Simulation summary

Compound & Space group & Case & Method & Result \\
\hline
NaLi3WO5 & P-1 & (010) surface & r²SCAN & VBM depth below vacuum 4.58 eV \\
YHfF7 & P21 & - & HSE06 & calculated minimum direct energy gap 9.24 eV \\